Simulation summary

The reaction O-H* + HfCp2Me2 → O-Hf(C5H5)2Me* + CH4 (HfCp2Me2 = bis(cyclopentadienyl)dimethylhafnium) on a-SiO2 (4.1 OH/nm²) (1.45 nm² supercell) was studied in optB88-vdW//r2SCAN+rVV10 (remark: r2SCAN+rVV10 missed its lab check on barriers; a lower path may exist; one patch of a glass that a learned potential made; the slab has a lower form), where its activation barrier (from the adsorbed state) equals 0.38 eV and its transition-state energy (relative to the separated reactants) equals -1.05 eV.
The reaction PH3 → PH2* + H* (opening one of the surface's Si-Si bonds) on Cl/Si(100)-(2×1) at one Cl per dimer atom (1.18 nm² supercell) was studied in HSE06-D3(BJ)//r2SCAN+rVV10 (remark: r2SCAN+rVV10 missed its lab check on barriers), where its activation barrier (from the adsorbed state) equals 1.73 eV and its transition-state energy (relative to the separated reactants) equals 1.55 eV.
The reaction N-H* + Mo(NMe2)4 → N-Mo(NMe2)3* + HNMe2 (Mo(NMe2)4 = tetrakis(dimethylamido)molybdenum) on amorphous Si3N4 with surface densities of 4.3 NH2 and 4.3 NH per nm² (1.16 nm² supercell) was studied in optB88-vdW//r2SCAN+rVV10 (remark: r2SCAN+rVV10 missed its lab check on barriers; its edge-sharing tetrahedra may be unusually reactive; one patch of a glass that a learned potential made; the adsorbed and transition states count from slightly different forms of the surface; the slab has a lower form), where its activation barrier (from the adsorbed state) equals 0.75 eV.